Computed values

Crystal  Case  Method  Remark  Result
surface obtained by adding 3.4 HF units per nm² to clean Si(100) with p(2×2) dimer buckling  recoil ejection of SiF from the surface, SiF group with 3 Si–Si bonds to the solid and its Si at 1.51 Å below the outermost atom, launched as a whole along the outward normal, 1.18 nm² surface cell, T = 0 K  r2SCAN  Bader's method divides the host's own bonds unreliably  net atomic charge from Bader analysis of the Si atom about to be kicked 0.78 e; average net atomic charge (Bader) per Si atom bonded to it before the recoil is applied 0.20 e
pristine Si0.5Ge0.5(100) in the p(2×2) asymmetric-dimer configuration  recoil ejection of Si from the surface, kick 50° from the outward normal at a random open azimuth to the Si atom, which has 3 Si-Ge bonds to the surface and lies 0.88 Å below the highest atom, 1.22 nm² cell at 0 K  r2SCAN  Bader's method divides the host's own bonds unreliably  net atomic charge from Bader analysis of the Si atom about to be kicked 0.23 e; average net atomic charge (Bader) per Ge atom bonded to it before the recoil is applied -0.16 e